Compound, Method, "dTS(C-H), breaking bond [angstrom]", Modulus of the imaginary harmonic frequency of the transition structure on a rigid slab [cm⁻¹], Total net Bader charge of the adsorbed species in the TS geometry [e], ZPE correction to the forward barrier [eV]
the reaction CH3CH2CHC* → CH3CHCHC* + H* on Rh(100), rev-vdW-DF2, 1.38, 498, -0.31, -0.14